DFT results

[HSE] ordered Hf₀.₅Zr₀.₅O₂ [Pc], lanthanum-tungsten pair (La_Zr–W_Hf), polar orthorhombic phase, Hf and Zr in alternate (001) planes, charge -2, spin 3/2, about C1 symmetry, nucleus: La with 8 O at 2.21 to 2.83 Å, part of the defect, 3.65 Å from the atom with the most spin: Voronoi spin population of the atom = 0.011 electrons, d-orbital spin population in the atom's PAW sphere = 0.006 electrons, atomic f spin population ρ_f (PAW sphere) = 0.003 electrons
[HSE] α-quartz SiO2 [P3221], Os on Si's site, charge -1, spin 3/2, about C2 symmetry, nucleus: Os with 4 O at 1.93 to 1.94 Å, part of the defect and with the most spin: Voronoi spin population of the atom = 2.266 electrons, s contribution to the site's PAW-sphere spin magnetisation = 0.111 electrons, net p-electron spin within the atom's projector augmented-wave sphere = 0.024 electrons, d-orbital spin population in the atom's PAW sphere = 2.165 electrons, atomic f spin population ρ_f (PAW sphere) = -0.006 electrons
[HSE] 4H-silicon carbide, titanium-carbon pair (Ti_Si–Cᵢ), 4H polytype, charge -1, spin 1/2, on the quasi-cubic site of Si, about Cs symmetry, nucleus: Si with 4 C at 1.71 to 1.87 Å, 1.71 Å from the atom with the most spin: Voronoi spin population of the atom = 0.009 electrons, s contribution to the site's PAW-sphere spin magnetisation = -0.003 electrons, net p-electron spin within the atom's projector augmented-wave sphere = -0.008 electrons, d-orbital spin population in the atom's PAW sphere = 0.012 electrons
[HSE] gallium phosphide, oxygen-vacancy pair (O_P–Va_Ga), charge -1, spin 1/2, about C1 symmetry, nucleus: P with 4 Ga at 2.36 to 2.41 Å, 7.44 Å from the atom with the most spin: Voronoi spin population of the atom = 0.032 electrons, s contribution to the site's PAW-sphere spin magnetisation = 0.002 electrons, net p-electron spin within the atom's projector augmented-wave sphere = 0.019 electrons
[r2SCAN on HSE06 geometries] orthorhombic hafnium oxide [Pca2₁], substitutional yttrium impurity at the hafnium site (Y_Hf), charge 0, spin 1/2, about C1 symmetry, nucleus: Hf with 7 O at 2.09 to 2.21 Å, 2.13 Å from the atom with the most spin (remark: a lower, rearranged state exists; the defect's images may have set the spin's place; the electron may be partly the host's own): Voronoi spin population of the atom = -0.009 electrons
[r2SCAN on HSE06 geometries] germanium, nitrogen-vacancy pair (N_Ge–Va_Ge), at the measured lattice, charge 0, spin 1/2, about Cs symmetry, nucleus: Ge with 3 Ge at 2.47 to 2.55 Å, 3.53 Å from the atom with the most spin, mean of 2 alike (remark: probably depends on the cell's size; sensitive to the k-mesh): Voronoi spin population of the atom = 0.039 electrons
[r2SCAN on HSE06 geometries] tetragonal zirconium silicate [I4₁/amd], vacancy-vacancy pair (Va_O–Va_O), charge -1, spin 1/2, about C2 symmetry, nucleus: Zr with 6 O at 2.23 to 2.32 Å, with the most spin (remark: this charge is never the stable one): Voronoi spin population of the atom = 0.692 electrons
[r2SCAN on HSE06 geometries] silicon, gold-sodium pair (Au_Si–Naᵢ), charge +1, spin 1/2, about Cs symmetry, nucleus: Si with 4 Si at 2.33 to 2.36 Å, 2.33 Å from the atom with the most spin, mean of 2 alike (remark: the ground state is unsure): Voronoi spin population of the atom = 0.031 electrons
[PBEsol on HSE06 geometries] tetragonal hafnium silicate [I4₁/amd], aluminum-silicon pair (Al_Si–Si_Hf), charge 0, spin 1/2, about C1 symmetry, nucleus: Hf with 8 O at 2.10 to 2.43 Å, 3.54 Å from the atom with the most spin (remark: a lower, rearranged state exists): Voronoi spin population of the atom = -0.002 electrons
[PBEsol on HSE06 geometries] β-Ga2O3 [C2/m], K on Ga's site, charge +1, spin 3/2, on the Ga site with 4 O at a mean 1.84 Å, about C1 symmetry, nucleus: K with 6 O at 2.22 to 3.22 Å, part of the defect, 2.22 Å from the atom with the most spin (remark: a lower, rearranged state exists): Voronoi spin population of the atom = 0.052 electrons
[HSE] wurtzite AlN [P63mc], Co on Al's site, charge -1, spin 3/2, about C3v symmetry, nucleus: Co with 4 N at 2.02 to 2.03 Å, part of the defect and with the most spin: Voronoi spin population of the atom = 2.654 electrons, s contribution to the site's PAW-sphere spin magnetisation = 0.012 electrons, net p-electron spin within the atom's projector augmented-wave sphere = 0.069 electrons, d-orbital spin population in the atom's PAW sphere = 2.510 electrons
[HSE] beta-silicon nitride, carbon-titanium pair (C_Si–Ti_Si), charge +1, spin 1/2, about C1 symmetry, nucleus: Si with 4 N at 1.72 to 1.73 Å, 1.72 Å from the atom with the most spin, the lower in isotropic coupling's size of 2 such: Voronoi spin population of the atom = 0.011 electrons, s contribution to the site's PAW-sphere spin magnetisation = -0.003 electrons, net p-electron spin within the atom's projector augmented-wave sphere = -0.006 electrons, d-orbital spin population in the atom's PAW sphere = 0.010 electrons